Relaxed structures from a DFT study of these cases:
- an In dangling bond (backed by two P and one O) with Si in place of the In near the interface of Al2O3 on In-terminated InP(001)
- an In dangling bond (backed by two P and one O) near the interface of Al2O3 on In-terminated InP(001)

They can include metastable forms and reference structures, such as a clean host or a free molecule. Learned potentials proposed many of the starting structures, and made any amorphous part.

A periodic cell (Al58HIn55O98P48Si), relaxed in HSE06:
261
Lattice="11.8136 0 0 0 11.8136 0 0.3338 0.4991 31.6408" pbc="T T T"
In 0.597 0.22 0.01
In 11.488 6.241 0.098
O 7.79 10.835 0.134
In 9.04 3.075 0.173
In 5.982 0.135 0.419
Si 3.657 2.52 0.821
In 8.884 9.234 0.84
In 2.931 9.09 0.984
P 4.481 4.512 1.554
P 7.483 1.743 1.711
P 1.731 1.843 1.8
P 10.267 4.676 1.756
P 1.352 7.399 1.8
P 7.299 7.441 1.774
P 10.679 10.782 1.786
P 4.57 10.604 2.041
In 9.021 0.271 3.186
In 6.025 3.179 3.227
In 0.047 3.275 3.172
In 2.991 6.005 3.166
In 8.838 6.087 3.288
In 0.054 9.101 3.261
In 3.03 0.277 3.413
In 5.976 8.96 3.367
P 10.429 1.765 4.709
P 1.553 4.618 4.736
P 4.408 7.515 4.73
P 10.374 7.595 4.708
P 7.524 10.547 4.669
P 4.57 1.743 4.782
P 7.392 4.643 4.792
P 1.54 10.55 4.776
In 6.036 0.186 6.189
In 11.857 0.247 6.197
In 3.029 3.17 6.237
In 8.931 3.174 6.215
In 0.069 6.14 6.178
In 5.921 6.121 6.247
In 3.014 9.065 6.226
In 8.94 9.083 6.203
P 1.54 1.692 7.688
P 7.467 1.685 7.693
P 4.474 4.646 7.727
P 10.408 4.666 7.673
P 1.526 7.605 7.693
P 7.436 7.617 7.672
P 4.516 10.55 7.667
P 10.4 10.567 7.681
In 3.026 0.211 9.149
In 8.926 6.144 9.142
In 8.936 0.216 9.176
In 5.98 3.168 9.163
In 11.875 3.18 9.156
In 3 6.133 9.176
In 5.971 9.082 9.168
In 11.864 9.089 9.16
P 4.487 1.703 10.629
P 10.413 1.697 10.645
P 1.511 4.675 10.642
P 7.455 4.67 10.623
P 4.5 7.589 10.641
P 10.4 7.603 10.641
P 1.521 10.571 10.629
P 7.449 10.555 10.642
In 5.992 0.253 12.1
In 2.998 3.193 12.083
In 8.942 3.205 12.091
In 5.994 6.133 12.135
In 2.976 9.054 12.065
In 8.915 9.067 12.113
In 11.872 0.22 12.15
In 11.863 6.136 12.151
P 4.47 10.539 13.472
P 1.511 1.77 13.586
P 7.465 1.759 13.561
P 4.488 4.643 13.572
P 10.4 4.642 13.628
P 1.521 7.633 13.621
P 7.496 7.578 13.635
P 10.357 10.545 13.604
In 3.038 0.239 14.911
In 3.008 6.108 15.037
In 5.991 9.162 14.96
In 8.916 0.281 15.053
In 5.946 3.17 15.066
In 11.772 9.033 15.114
In 11.846 3.19 15.165
In 8.956 6.074 15.167
P 4.637 1.471 16.449
P 4.605 7.581 16.429
P 1.412 10.74 16.372
P 7.282 10.757 16.457
P 10.396 1.648 16.635
P 7.425 4.576 16.628
P 1.569 4.691 16.584
P 10.494 7.45 16.726
In 2.959 9.104 17.444
In 8.807 9.104 17.535
In 3.037 2.923 17.659
In 6.309 6.425 17.963
In 0.304 0.441 18.168
In 8.816 2.965 18.154
O 1.478 7.945 18.357
In 6.031 0.335 18.458
In 0.485 6.153 18.459
O 7.281 8.101 18.588
O 1.485 2.029 18.773
O 7.745 1.393 19.144
O 4.407 3.307 19.16
H 9.582 4.029 19.277
O 2.678 10.122 19.3
O 8.61 10.217 19.346
O 3.328 5.971 19.677
Al 1.299 8.989 19.747
O 4.301 0.667 19.754
O 5.623 10.248 19.8
O 0.657 4.585 19.905
Al 7.121 9.282 19.912
Al 4.55 4.808 20.008
O 6.022 5.815 19.957
O 11.411 9.342 20.003
O 11.492 11.789 20.078
Al 1.086 2.908 20.238
Al 10.074 10.644 20.325
Al 3.959 10.832 20.321
O 11.693 6.933 20.617
Al 4.344 2.217 20.748
Al 7.918 1.41 20.96
O 11.372 2.458 21.001
O 6.21 2.171 21.125
O 2.235 8.312 21.098
O 2.558 2.917 21.226
Al 3.035 6.785 21.153
O 9.482 0.437 21.33
Al 0.389 5.483 21.393
O 7.115 8.217 21.374
Al 6.153 6.699 21.533
Al 10.933 8.325 21.496
O 4.706 4 21.592
O 9.529 9.524 21.594
O 8.489 3.049 21.692
Al 11.328 0.789 21.793
O 3.144 10.635 21.978
Al 10.214 3.243 22.127
Al 6.651 3.66 22.128
O 2.053 5.629 22.134
O 4.493 6.884 22.137
O 7.26 11.952 22.145
O 4.235 1.15 22.343
O 10.867 4.876 22.395
O 1.198 0.892 22.543
O 6.87 5.426 22.548
Al 3.016 4.061 22.592
O 9.819 7.373 22.625
Al 2.122 9.242 22.621
Al 8.428 8.555 22.673
O 0.305 9.038 22.677
Al 5.907 1.057 22.822
Al 8.908 11.51 23.008
Al 2.809 12.117 22.995
O 10.804 11.445 23.19
O 10.919 2.284 23.44
O 6.451 2.658 23.573
Al 10.187 6.011 23.647
O 1.559 3.709 23.755
O 2.848 8.091 23.78
O 8.492 9.971 23.845
Al 0.973 2.028 23.945
O 4.096 4.73 23.879
Al 3.772 6.548 23.979
O 7.554 7.702 24.018
Al 11.729 10.208 23.969
O 8.771 1.096 24.163
Al 7.165 6.012 24.248
O 1.748 10.319 24.221
O 8.867 5.194 24.449
O 2.739 1.214 24.541
O 6.093 0.426 24.599
O 11.661 6.348 24.588
Al 7.272 1.728 24.803
Al 1.129 5.095 24.857
O 5.266 6.839 24.866
Al 10.221 1.648 25.112
Al 2.354 8.958 25.243
Al 8.123 8.959 25.286
O 12.007 1.428 25.404
Al 4.979 4.549 25.398
O 6.718 4.755 25.415
O 2.561 5.949 25.376
O 10.948 9.56 25.402
O 6.31 9.576 25.601
O 9.392 7.596 25.755
Al 8.452 4.136 25.907
Al 11.314 7.758 25.869
O 10.151 3.329 25.975
Al 3.636 1.403 26.059
Al 5.364 8.165 26.06
Al 6.037 11.254 26.085
O 7.775 2.498 26.241
O 4.564 2.961 26.154
O 0.999 4.273 26.431
O 1.196 8.315 26.373
O 3.683 8.749 26.359
O 9.685 0.474 26.511
O 4.532 11.852 26.768
O 8.545 9.741 26.883
Al 10.23 10.525 26.875
Al 0.704 0.979 26.986
O 4.453 5.326 27.014
Al 2.563 5.093 27.136
Al 11.375 3.594 27.233
O 11.051 6.534 27.191
Al 9.289 6.657 27.241
O 12.045 11.171 27.204
O 2.34 1.454 27.302
O 6.515 7.458 27.257
O 8.593 5.067 27.442
O 6.888 12.109 27.435
Al 8.387 1.301 27.609
Al 2.555 8.087 27.747
Al 4.759 3.663 27.906
O 11.502 1.995 28.034
O 1.883 6.431 28.097
Al 5.509 6.332 28.271
Al 7.641 8.89 28.256
O 3.017 3.806 28.358
O 10.764 9.485 28.411
O 4.119 7.554 28.538
Al 5.331 12.225 28.549
Al 12.044 6.142 28.571
O 4.823 2.127 28.713
O 8.524 2.698 28.747
O 6.118 4.637 28.655
O 8.807 7.504 28.655
O 6.078 9.678 28.655
Al 0.39 10.386 28.746
O 11.633 4.432 28.79
O 1.974 9.538 28.846
Al 2.996 1.96 28.928
Al 7.849 4.265 28.908
O 9.182 12.166 29.087
O 3.629 11.972 29.327
Al 10.655 1.243 29.424
Al 5.144 8.549 29.575
O 11.455 7.218 29.747
Al 9.997 8.424 29.662
O 8.463 9.582 29.764
O 11.824 11.747 29.871
O 6.051 7.067 29.969
Al 2.999 10.516 29.958
Al 7.987 11.239 30.01
O 6.393 12.068 30.027
O 1.751 2.241 30.196
Al 0.559 3.592 30.222
O 8.113 4.811 30.63
O 10.915 2.492 30.74
O 4.14 9.383 30.704
O 0.928 4.941 31.192
O 10.299 8.398 31.43
O 2.126 10.873 31.439
In 6.803 6.171 31.634

A periodic cell (Al58HIn55O98P48Si, charge -1, net moment 1 μB), relaxed in HSE06:
261
Lattice="11.8136 0 0 0 11.8136 0 0.3338 0.4991 31.6408" pbc="T T T"
In 0.61 0.246 0.011
In 6.429 5.67 0.007
In 11.457 6.392 0.088
In 9.024 3.094 0.185
O 7.726 10.897 0.178
In 5.843 0.331 0.397
Si 3.757 2.489 0.598
In 8.815 9.297 0.875
In 2.96 9.121 1
P 4.601 4.442 1.558
P 7.544 1.733 1.741
P 1.857 1.787 1.743
P 10.379 4.673 1.704
P 1.401 7.392 1.797
P 7.326 7.421 1.797
P 10.699 10.766 1.787
P 4.63 10.593 2.05
In 0.162 3.217 3.111
In 3.078 5.95 3.104
In 9.069 0.267 3.191
In 6.1 3.201 3.23
In 8.921 6.071 3.255
In 0.096 9.096 3.258
In 3.074 0.263 3.394
In 6.007 8.942 3.373
P 10.511 1.757 4.695
P 1.616 4.598 4.704
P 4.448 7.474 4.726
P 10.427 7.581 4.707
P 7.565 10.535 4.675
P 4.623 1.739 4.767
P 7.498 4.637 4.803
P 1.594 10.525 4.782
In 0.102 0.227 6.186
In 6.073 0.182 6.174
In 3.086 3.152 6.215
In 9.014 3.159 6.209
In 0.13 6.115 6.151
In 5.99 6.1 6.227
In 3.058 9.029 6.215
In 8.983 9.07 6.195
P 1.591 1.683 7.687
P 7.522 1.673 7.684
P 4.528 4.632 7.718
P 10.475 4.654 7.681
P 1.57 7.578 7.696
P 7.482 7.605 7.677
P 4.558 10.531 7.661
P 10.447 10.555 7.68
In 3.069 0.193 9.137
In 6.029 3.151 9.149
In 8.974 6.127 9.133
In 11.906 9.07 9.15
In 8.977 0.2 9.168
In 0.115 3.163 9.158
In 3.05 6.111 9.167
In 6.011 9.07 9.161
P 4.529 1.689 10.625
P 10.452 1.684 10.648
P 7.496 4.657 10.622
P 4.539 7.577 10.643
P 10.439 7.59 10.645
P 7.487 10.543 10.645
P 1.559 10.557 10.628
P 1.558 4.662 10.65
In 6.025 0.239 12.099
In 11.906 0.203 12.147
In 3.039 3.174 12.083
In 8.977 3.19 12.09
In 6.03 6.117 12.131
In 11.9 6.121 12.15
In 3.01 9.039 12.062
In 8.949 9.052 12.112
P 4.497 10.527 13.476
P 7.493 1.748 13.566
P 1.541 1.757 13.59
P 4.52 4.632 13.577
P 10.429 4.631 13.633
P 1.55 7.623 13.628
P 7.524 7.566 13.639
P 10.386 10.533 13.608
In 3.062 12.036 14.917
In 3.033 6.093 15.041
In 6.015 9.148 14.964
In 8.938 0.265 15.057
In 5.972 3.156 15.073
In 11.796 9.02 15.12
In 11.87 3.175 15.168
In 8.982 6.063 15.171
P 4.623 7.572 16.439
P 1.43 10.731 16.384
P 4.655 1.462 16.458
P 7.3 10.746 16.464
P 10.413 1.636 16.641
P 7.447 4.567 16.636
P 1.587 4.683 16.59
P 10.512 7.442 16.735
In 2.972 9.092 17.456
In 8.823 9.094 17.548
In 3.043 2.908 17.665
In 6.325 6.414 17.971
In 0.308 0.425 18.187
In 8.831 2.949 18.164
O 1.483 7.941 18.367
In 6.039 0.323 18.468
In 0.503 6.142 18.474
O 7.296 8.09 18.6
O 1.487 2.021 18.778
O 7.752 1.382 19.153
O 4.408 3.3 19.165
H 9.592 4.018 19.284
O 2.685 10.113 19.309
O 8.614 10.213 19.354
O 3.314 5.96 19.684
O 4.303 0.657 19.758
Al 1.301 8.986 19.757
O 5.628 10.238 19.806
O 0.652 4.575 19.915
Al 7.129 9.273 19.925
Al 4.541 4.801 20.015
O 6.012 5.811 19.96
O 11.414 9.335 20.013
O 11.487 11.787 20.094
Al 1.081 2.896 20.245
Al 10.076 10.639 20.343
Al 3.962 10.824 20.334
O 11.684 6.919 20.621
Al 4.344 2.208 20.757
Al 7.913 1.398 20.972
O 11.361 2.454 20.997
O 6.207 2.162 21.126
O 2.226 8.305 21.108
O 2.555 2.907 21.227
Al 3.024 6.777 21.161
O 9.476 0.422 21.347
Al 0.376 5.471 21.406
O 7.111 8.204 21.384
Al 6.143 6.689 21.541
Al 10.93 8.311 21.506
O 4.7 3.989 21.596
O 9.521 9.503 21.595
O 8.484 3.04 21.696
Al 11.311 0.796 21.833
O 3.141 10.623 21.987
Al 10.207 3.239 22.132
Al 6.643 3.647 22.138
O 2.042 5.621 22.137
O 4.483 6.877 22.137
O 7.248 11.932 22.144
O 4.231 1.134 22.345
O 10.86 4.867 22.418
O 1.194 0.881 22.547
Al 3.004 4.052 22.598
O 6.856 5.414 22.552
O 9.821 7.359 22.638
Al 2.111 9.234 22.637
Al 8.427 8.536 22.686
O 0.296 9.021 22.688
Al 5.901 1.036 22.835
Al 8.896 11.489 23.022
Al 2.803 12.105 23.003
O 10.793 11.417 23.208
O 10.909 2.236 23.413
O 6.444 2.638 23.575
O 1.543 3.696 23.745
Al 10.174 6.007 23.684
O 2.841 8.084 23.789
O 4.082 4.724 23.881
O 8.487 9.948 23.854
Al 0.977 2.011 23.956
Al 3.755 6.54 23.994
O 7.562 7.681 24.03
Al 11.711 10.177 23.996
O 8.75 1.078 24.164
O 1.736 10.306 24.23
Al 7.146 5.999 24.259
O 8.84 5.178 24.444
O 2.728 1.21 24.544
O 6.08 0.407 24.603
O 11.643 6.321 24.633
Al 7.254 1.712 24.819
Al 1.118 5.076 24.865
O 5.258 6.83 24.863
Al 10.2 1.622 25.11
Al 2.348 8.948 25.261
Al 8.124 8.927 25.304
O 11.988 1.422 25.404
Al 4.955 4.55 25.411
O 6.694 4.743 25.42
O 2.544 5.941 25.375
O 10.929 9.533 25.427
O 6.294 9.558 25.588
O 9.397 7.554 25.8
O 10.121 3.313 25.925
Al 8.426 4.135 25.916
Al 11.317 7.721 25.955
Al 3.624 1.4 26.072
Al 5.348 8.155 26.069
Al 6.02 11.229 26.094
O 7.756 2.493 26.246
O 4.547 2.958 26.151
O 0.997 4.228 26.415
O 1.193 8.312 26.39
O 3.671 8.728 26.374
O 9.659 0.465 26.515
O 4.509 11.835 26.763
O 8.516 9.734 26.88
Al 10.204 10.523 26.881
Al 0.692 0.969 26.988
O 4.428 5.326 27.018
Al 11.34 3.572 27.176
Al 2.527 5.09 27.15
O 12.048 11.158 27.192
O 2.323 1.456 27.3
Al 9.33 6.643 27.315
O 11.084 6.553 27.319
O 6.481 7.455 27.27
O 8.576 5.067 27.449
O 6.866 12.102 27.429
Al 8.357 1.297 27.627
Al 2.516 8.061 27.774
Al 4.737 3.666 27.912
O 11.466 1.976 28.011
O 1.851 6.409 28.115
Al 5.48 6.336 28.291
Al 7.603 8.906 28.264
O 2.994 3.803 28.356
O 10.698 9.558 28.422
O 4.085 7.542 28.564
O 6.019 9.688 28.618
Al 5.303 12.213 28.551
O 4.797 2.117 28.687
O 11.455 4.39 28.707
O 6.09 4.644 28.669
O 8.776 7.531 28.682
Al 0.369 10.389 28.747
O 8.459 2.696 28.75
Al 12.07 6.077 28.822
Al 2.969 1.975 28.932
Al 7.826 4.274 28.919
O 1.949 9.537 28.855
O 9.156 12.186 29.115
O 3.59 11.982 29.334
Al 10.645 1.244 29.43
Al 5.117 8.558 29.572
O 11.459 7.402 29.744
Al 9.948 8.488 29.676
O 8.396 9.623 29.773
O 11.819 11.755 29.876
O 6.042 7.089 29.974
Al 2.971 10.518 29.966
O 6.352 12.087 30.03
O 1.673 2.272 30.147
Al 0.481 3.611 30.106
Al 7.95 11.286 30.065
O 8.102 4.825 30.636
O 10.893 2.524 30.73
O 0.822 5.229 30.655
O 4.125 9.395 30.704
O 10.21 8.44 31.457
O 2.112 10.87 31.454

A periodic cell (Al58HIn55O98P48Si, charge -1, net moment 1 μB), relaxed in HSE06:
261
Lattice="11.8136 0 0 0 11.8136 0 0.3338 0.4991 31.6408" pbc="T T T"
In 0.605 0.227 0.028
In 6.42 5.661 0.013
In 11.469 6.286 0.103
In 9.03 3.098 0.206
O 7.731 10.886 0.184
In 5.836 0.329 0.402
Si 3.736 2.489 0.589
In 8.845 9.284 0.855
In 2.951 9.107 0.999
P 4.588 4.439 1.555
P 7.534 1.727 1.742
P 1.844 1.786 1.746
P 10.313 4.681 1.763
P 1.386 7.385 1.794
P 7.329 7.429 1.782
P 10.699 10.765 1.797
P 4.615 10.59 2.043
In 0.145 3.231 3.091
In 3.059 5.951 3.101
In 9.061 0.267 3.193
In 6.088 3.194 3.228
In 8.872 6.078 3.293
In 0.087 9.085 3.26
In 3.056 0.258 3.391
In 6.002 8.944 3.358
P 10.504 1.76 4.692
P 1.602 4.596 4.702
P 4.442 7.475 4.717
P 10.409 7.584 4.716
P 7.553 10.535 4.673
P 4.607 1.734 4.764
P 7.46 4.63 4.825
P 1.581 10.521 4.784
In 0.117 6.114 6.149
In 0.088 0.227 6.181
In 6.061 0.181 6.17
In 3.072 3.15 6.21
In 9.004 3.157 6.205
In 5.963 6.102 6.238
In 3.05 9.028 6.209
In 8.97 9.075 6.199
P 1.578 1.682 7.685
P 7.51 1.673 7.683
P 4.505 4.63 7.724
P 10.461 4.654 7.679
P 1.56 7.578 7.692
P 7.467 7.606 7.678
P 4.547 10.531 7.659
P 10.434 10.558 7.682
In 3.058 0.194 9.132
In 6.016 3.152 9.145
In 8.962 6.129 9.129
In 11.896 9.071 9.144
In 8.965 0.203 9.168
In 0.103 3.163 9.153
In 3.033 6.112 9.169
In 5.999 9.072 9.16
P 4.518 1.69 10.623
P 10.441 1.687 10.647
P 7.484 4.659 10.619
P 4.526 7.579 10.642
P 10.428 7.593 10.641
P 7.475 10.546 10.645
P 1.548 10.559 10.625
P 1.543 4.662 10.65
In 6.014 0.242 12.095
In 11.897 0.206 12.142
In 3.029 3.177 12.078
In 8.966 3.194 12.085
In 6.019 6.12 12.126
In 11.887 6.125 12.146
In 2.999 9.042 12.058
In 8.94 9.054 12.107
P 4.487 10.531 13.473
P 1.532 1.761 13.586
P 7.483 1.753 13.563
P 4.509 4.635 13.574
P 10.418 4.635 13.63
P 1.54 7.626 13.624
P 7.515 7.569 13.636
P 10.376 10.536 13.605
In 3.053 12.041 14.912
In 8.93 0.27 15.05
In 3.024 6.098 15.035
In 6.006 9.152 14.959
In 5.964 3.162 15.067
In 11.788 9.025 15.114
In 11.861 3.18 15.161
In 8.971 6.066 15.166
P 4.614 7.576 16.434
P 1.422 10.736 16.378
P 4.644 1.469 16.455
P 7.29 10.754 16.457
P 10.405 1.642 16.636
P 7.437 4.573 16.633
P 1.577 4.689 16.585
P 10.503 7.447 16.731
In 2.965 9.098 17.449
In 8.814 9.102 17.538
In 3.037 2.919 17.662
In 6.317 6.421 17.967
In 0.305 0.436 18.175
In 8.824 2.958 18.155
O 1.478 7.946 18.362
In 6.029 0.335 18.459
In 0.489 6.151 18.461
O 7.286 8.1 18.591
O 1.482 2.03 18.778
O 7.741 1.395 19.146
O 4.4 3.311 19.165
H 9.589 4.02 19.28
O 2.677 10.122 19.304
O 8.607 10.222 19.346
O 3.314 5.973 19.682
Al 1.294 8.992 19.749
O 4.295 0.67 19.757
O 5.62 10.25 19.798
O 0.647 4.587 19.908
Al 7.12 9.284 19.912
Al 4.538 4.813 20.014
O 6.011 5.819 19.961
O 11.408 9.346 20.005
O 11.484 11.795 20.085
Al 1.077 2.909 20.242
Al 10.068 10.65 20.331
Al 3.954 10.836 20.326
O 11.682 6.934 20.618
Al 4.337 2.22 20.754
Al 7.907 1.414 20.963
O 11.36 2.463 21.002
O 6.201 2.177 21.124
O 2.223 8.316 21.103
O 2.548 2.92 21.229
Al 3.022 6.788 21.159
O 9.471 0.44 21.333
Al 0.374 5.484 21.398
O 7.105 8.219 21.373
Al 6.141 6.703 21.539
Al 10.924 8.326 21.499
O 4.694 4.003 21.597
O 9.518 9.52 21.59
O 8.479 3.052 21.694
Al 11.314 0.799 21.809
O 3.135 10.639 21.98
Al 10.202 3.247 22.132
Al 6.639 3.662 22.135
O 2.038 5.631 22.135
O 4.48 6.888 22.137
O 7.247 11.953 22.141
O 4.226 1.15 22.345
O 10.852 4.879 22.401
O 1.187 0.896 22.546
Al 3 4.064 22.6
O 6.855 5.428 22.551
O 9.809 7.374 22.626
Al 2.11 9.247 22.627
Al 8.418 8.555 22.676
O 0.293 9.039 22.68
Al 5.897 1.054 22.83
Al 8.895 11.513 23.013
Al 2.797 12.12 23.001
O 10.791 11.439 23.188
O 10.906 2.274 23.433
O 6.441 2.655 23.574
Al 10.168 6.016 23.658
O 1.54 3.713 23.756
O 2.834 8.095 23.782
O 8.478 9.972 23.843
O 4.08 4.735 23.883
Al 0.964 2.027 23.956
Al 3.754 6.552 23.992
O 7.541 7.704 24.013
Al 11.715 10.208 23.977
O 8.758 1.096 24.164
O 1.735 10.323 24.221
Al 7.142 6.019 24.256
O 2.723 1.224 24.542
O 8.844 5.199 24.451
O 6.082 0.422 24.596
O 11.642 6.349 24.597
Al 7.257 1.726 24.811
Al 1.109 5.097 24.865
O 5.253 6.847 24.864
Al 10.2 1.652 25.124
Al 2.339 8.961 25.249
Al 8.104 8.962 25.29
O 11.986 1.427 25.408
Al 4.96 4.55 25.407
O 6.697 4.757 25.417
O 2.541 5.955 25.375
O 10.93 9.565 25.407
O 6.29 9.576 25.592
O 9.372 7.601 25.76
Al 8.432 4.145 25.918
Al 11.294 7.763 25.885
O 10.135 3.34 25.965
Al 3.616 1.408 26.07
Al 5.346 8.168 26.072
Al 6.016 11.251 26.088
O 7.764 2.504 26.238
O 4.546 2.963 26.151
O 0.982 4.271 26.431
O 1.178 8.319 26.372
O 3.664 8.749 26.362
O 9.662 0.479 26.517
O 4.505 11.845 26.757
O 8.522 9.755 26.878
Al 10.21 10.535 26.885
Al 0.681 0.986 26.998
O 4.432 5.331 27.013
Al 2.54 5.098 27.148
Al 11.351 3.598 27.233
O 11.03 6.552 27.21
O 12.03 11.175 27.209
O 2.317 1.463 27.302
Al 9.267 6.677 27.26
O 6.497 7.456 27.254
O 8.573 5.083 27.449
O 6.863 12.118 27.424
Al 8.363 1.304 27.627
Al 2.532 8.089 27.758
Al 4.738 3.668 27.912
O 11.462 1.996 28.028
O 1.852 6.436 28.1
Al 5.495 6.339 28.28
Al 7.619 8.93 28.267
O 2.998 3.812 28.356
O 10.732 9.51 28.416
O 4.098 7.552 28.539
Al 12.016 6.147 28.605
O 6.031 9.687 28.621
Al 5.309 12.219 28.554
O 4.796 2.121 28.69
O 8.482 2.711 28.737
O 6.096 4.644 28.659
O 8.78 7.542 28.662
O 11.588 4.437 28.777
O 1.95 9.54 28.847
Al 0.368 10.396 28.758
Al 2.97 1.971 28.937
Al 7.83 4.279 28.925
O 9.156 12.189 29.111
O 3.601 11.973 29.326
Al 10.641 1.252 29.445
Al 5.127 8.555 29.571
O 11.418 7.252 29.75
Al 9.964 8.46 29.678
O 8.42 9.626 29.774
O 11.805 11.75 29.884
O 6.043 7.08 29.966
Al 2.979 10.513 29.965
O 6.362 12.09 30.029
Al 7.959 11.287 30.075
O 1.679 2.234 30.15
Al 0.522 3.604 30.216
O 8.101 4.822 30.639
O 10.882 2.517 30.74
O 4.126 9.383 30.699
O 0.886 5 31.117
O 10.282 8.455 31.437
O 2.111 10.858 31.445
